Simulation summary

Ba6MgZn (I4/mmm) by r2SCAN => heat of formation -0.05 eV atom⁻¹
Sr3Ir4Ga2 (C2/m, No. 12) by r2SCAN => heat of formation -0.48 eV atom⁻¹
Fe2NiRh (I4/mmm, No. 139) by r2SCAN => heat of formation -0.11 eV atom⁻¹
Sr5Al (C2/m, No. 12) by r2SCAN => heat of formation -0.03 eV atom⁻¹
Ca6Mg5Al2Si11O36 (P1, No. 1) by r2SCAN => heat of formation -3.21 eV atom⁻¹
Ba2AgSn (Fm-3m, No. 225) by r2SCAN => heat of formation -0.51 eV atom⁻¹
C21H14O2Se (P1, No. 1) by r2SCAN+rVV10 => heat of formation -0.04 eV atom⁻¹
Mn3Ni (Pmmn, No. 59) by r2SCAN => heat of formation -0.15 eV atom⁻¹
Cs3PaNp2S6 (C2/m) by r2SCAN+rVV10 => heat of formation -1.86 eV atom⁻¹
SrCu2S2 (Fddd, No. 70) by r2SCAN => heat of formation -1.04 eV atom⁻¹
YBiOSe2 (P4/nmm) by r2SCAN+rVV10 => heat of formation -1.90 eV atom⁻¹
HfZrSi2 (Pmn21, No. 31) by r2SCAN => heat of formation -0.92 eV atom⁻¹
Sr2Ag4AuZn3 (P-4m2, No. 115) by r2SCAN => heat of formation -0.24 eV atom⁻¹
Y8InAl2 (Immm, No. 71) by r2SCAN => heat of formation -0.23 eV atom⁻¹
HfCuAs2 (P4/nmm) by r2SCAN => heat of formation -0.55 eV atom⁻¹
SrIn2Ge2 (P-3m1, No. 164) by r2SCAN => heat of formation -0.41 eV atom⁻¹